Simulation summary

1. Tl₂Mn₂AsS₆ [C2/m, No. 12]: r²SCAN magnetic moment at the Mn site 3.54 μ_B
2. Cs₂RbUCl₆ [Pmmn, No. 59]: r2SCAN+U magnetic moment at the U site 2.71 μ_B
3. Tl₂AgNpBr₈ [P2/m, No. 10]: r2SCAN+rVV10 magnetic moment at the Np site 2.96 μ_B
4. ThMn12-type YFe₁₂ [I4/mmm, No. 139]: r²SCAN magnetic moment at the Y site -0.39 μ_B
5. CsEuMgS₃ [Cmcm, No. 63]: r2SCAN+rVV10 magnetic moment at the Eu site 6.31 μ_B
6. MoFe₁₄Ga [Cmmm, No. 65]: r²SCAN magnetic moment at the Mo site -0.64 μ_B, magnetic moment at the Ga site -0.10 μ_B
7. Np₂Be₄AlSi₃ [P4̄m2, No. 115]: r²SCAN magnetic moment at the Np site 3.62 μ_B
8. C₁₂H₃₆Cl₂MoP₄ [I4̄2m, No. 121]: r2SCAN+rVV10 magnetic moment at the Mo site 1.24 μ_B, magnetic moment at the Cl site 0.07 μ_B
9. LaPuO₂Te [I4mm, No. 107]: r²SCAN magnetic moment at the Pu site 4.31 μ_B, magnetic moment at the Te site -0.03 μ_B
10. YVMnSi₂ [I4̄m2, No. 119]: r²SCAN magnetic moment at the Y site -0.09 μ_B, magnetic moment at the V site -1.71 μ_B, magnetic moment at the Mn site 3.08 μ_B
11. MnRuGe [P6̄2m, No. 189]: r²SCAN magnetic moment at the Mn site 3.84 μ_B, magnetic moment at the Ru site 0.41 μ_B
12. Hg₃VS₂F₆ [C2/m, No. 12]: r2SCAN+U+rVV10 magnetic moment at the V site 0.77 μ_B
13. Ni2Rh5Pt2 [C2/m]: r²SCAN magnetic moment at the Ni site 1.04 μ_B, magnetic moment at the Pt site 0.34 μ_B
14. NaEuAlH6 [F-43m]: r²SCAN magnetic moment at the Eu site 6.76 μ_B
15. Mn₃IrTe₈ [R3̄m, No. 166]: r2SCAN+rVV10 magnetic moment at the Mn site 3.56 μ_B, magnetic moment at the Ir site -0.13 μ_B
16. Fe(NO₃)₃·5H₂O [P1̄, No. 2]: r2SCAN+U+rVV10 magnetic moment at the Fe site 4.09 μ_B
17. K₃Ra₂UO₆ [C2/m, No. 12]: r2SCAN+U magnetic moment at the U site 0.91 μ_B
18. Heusler Fe₂TiGa: r²SCAN magnetic moment at the Fe site 2.56 μ_B, magnetic moment at the Ti site -0.93 μ_B
19. GdFeSi [P4/nmm]: r²SCAN magnetic moment at the Gd site 7.27 μ_B, magnetic moment at the Fe site -2.55 μ_B, magnetic moment at the Si site 0.04 μ_B
20. V₃RuIr₆ [P2₁/m, No. 11]: r²SCAN magnetic moment at the Ru site -0.07 μ_B
21. Y3Sc [Pmm2]: r²SCAN magnetic moment at the Sc site 0.61 μ_B
22. HfFe4Cu [F-43m]: r²SCAN magnetic moment at the Hf site -0.50 μ_B, magnetic moment at the Fe site 2.54 μ_B
23. Li2UCl6 [P-31m]: r2SCAN+U magnetic moment at the U site 1.89 μ_B
24. MnPd5As [P4/mmm]: r²SCAN magnetic moment at the Mn site 4.26 μ_B
25. La3AlTiSe7 [P63]: r2SCAN+rVV10 magnetic moment at the La site 0.04 μ_B, magnetic moment at the Ti site 1.32 μ_B
26. C₂₂H₁₈CuN₂O₁₈Yb₂ [P1̄, No. 2]: r2SCAN+rVV10 magnetic moment at the N site -0.05 μ_B, magnetic moment at the Yb site 0.92 μ_B, magnetic moment at the Cu site -0.64 μ_B
27. Pu₂Br₄F [R3̄m, No. 166]: r2SCAN+rVV10 magnetic moment at the Pu site 4.66 μ_B
28. Na₅VCl₈ [Cmmm, No. 65]: r2SCAN+U+rVV10 magnetic moment at the V site 1.77 μ_B
29. CuMnPtO₆ [C2/c, No. 15]: r2SCAN+U magnetic moment at the Cu site 0.80 μ_B, magnetic moment at the Mn site -2.60 μ_B, magnetic moment at the Pt site 0.36 μ_B
30. FeCoIr [I4mm, No. 107]: r²SCAN magnetic moment at the Fe site 3.15 μ_B, magnetic moment at the Co site 2.10 μ_B, magnetic moment at the Ir site 0.80 μ_B
31. VFe₁₄Si [Cmmm, No. 65]: r²SCAN magnetic moment at the V site -1.67 μ_B, magnetic moment at the Si site -0.09 μ_B
32. InTiF₆ [P1̄, No. 2]: r2SCAN+U magnetic moment at the Ti site 0.72 μ_B